{"formula": "Ca2InO4H3", "sg": "R3m, No. 160", "xc": "HSEsol", "volume per atom [Å^3/atom]": 13}
{"formula": "Ge2SiAs2", "sg": "C2/m, No. 12", "xc": "r2SCAN0", "volume per atom [Å^3/atom]": 25}